r2SCAN run on La2Pd2Au3 in C2/m, monoclinic finished: nearest neighbours (Pd–Au) = 2.80 Å, nearest neighbours (La–Pd) = 2.98 Å
r2SCAN run on SrPd2SiP in I4mm finished: wavelength (dip in reflectance) = 480 nm, reflectance (dip in reflectance) = 31 %
r2SCAN run on Hf4BC2 in Cmcm finished: absorption of a small sphere in water (400 to 700 nm) = 16 μm²/μm³, absorption of a small sphere in water (700 to 1350 nm) = 7.0 μm²/μm³
r2SCAN run on La6PaO12 in R-3 finished: plasma frequency = 0.67 eV, rms Fermi velocity = 0.69 ×10⁵ m/s, resistivity times mean free path = 80.6 ×10⁻¹⁶ Ω m², lowest plasma frequency = 0.37 eV, highest plasma frequency = 0.78 eV, resistivity times mean free path along best axis = 60.6 ×10⁻¹⁶ Ω m²